compound & case & theory & remark & E$_{vac}$ − E$_{VBM}$ [eV] \\
\hline
SnPtSe$_{4}$ & two-dimensional structure, under an in-plane biaxial strain of +1.5% & DFT (PBEsol) & - & 5.63 \\
stannic sulfide & two-dimensional structure, uniaxial Δa/a$_{0}$ = +0.8%, with a the shortest lattice vector & DFT (PBE) & - & 6.83 \\
gallium monosulfide & two-dimensional structure & DFT (PBEsol) & - & 6.28 \\
Ga2SeS & sheet, +4% biaxial strain in its plane & r2SCAN meta-GGA & doubtful & 6.03 \\
tungsten sulfide selenide & two-dimensional structure, uniaxial Δa/a$_{0}$ = +2.25%, with a the shortest lattice vector & PBEsol+SOC & doubtful & 5.10 \\
diantimony trisulfide & two-dimensional structure, under an in-plane biaxial strain of -2% & PW91 & - & 6.13 \\
InCr3O4Cl4 & sheet, -1.5% biaxial strain in its plane & DFT (PBE) & doubtful & 5.55 \\
WMoS4 & sheet, +0.5% biaxial strain in its plane & r2SCAN meta-GGA & - & 5.95 \\
sodium hexachloroniobate(V) & two-dimensional structure & DFT (PBEsol) & - & 7.65 \\
CuBr & sheet & DFT (PBEsol) & - & 5.22 \\
Zr2N2ClBr & sheet & HSE06 hybrid DFT & doubtful & 7.34 \\
boron monophosphide & two-dimensional structure & r2SCAN meta-GGA & - & 5.26 \\
HfSeTe & sheet, +2.4% biaxial strain in its plane & DFT (PBE) & - & 4.91 \\
WSeTe & sheet & HSE06 hybrid DFT & doubtful & 5.67 \\
W$_{2}$MoS$_{6}$ & two-dimensional structure & DFT (PBEsol) & - & 5.81 \\
Sc$_{5}$SbSe$_{9}$ & two-dimensional structure & DFT (PBEsol) & doubtful & 5.81 \\
PbZrBr$_{6}$ & two-dimensional structure, under an in-plane biaxial strain of +3% & DFT-LDA & - & 7.09 \\
Sn2SiGeSe8 & sheet, +2.4% biaxial strain in its plane & PW91 & - & 6.02 \\
BiSbTa$_{2}$O$_{4}$S$_{4}$ & two-dimensional structure & HSE06 hybrid DFT & doubtful & 6.80 \\
CrPCl & two-dimensional structure, uniaxial strain ε$_{yy}$ = +3%, y in-plane and ⊥ shortest lattice vector & DFT (PBEsol) & doubtful & 6.07 \\
CdBi$_{2}$Te$_{4}$ & two-dimensional structure, using the MnBi$_{2}$Te$_{4}$ cell parameters & HSE06 hybrid DFT & - & 5.47 \\
VReSe$_{2}$S$_{2}$ & two-dimensional structure, uniaxial strain ε$_{yy}$ = +1%, y in-plane and ⊥ shortest lattice vector & r2SCAN meta-GGA & doubtful & 5.52 \\
Si$_{4}$Ge$_{2}$As$_{3}$P$_{3}$ & two-dimensional structure & HSE06@PBE & doubtful & 5.86 \\
GeSb$_{2}$SeTe$_{3}$ & two-dimensional structure & HSE06@PBE & doubtful & 5.05 \\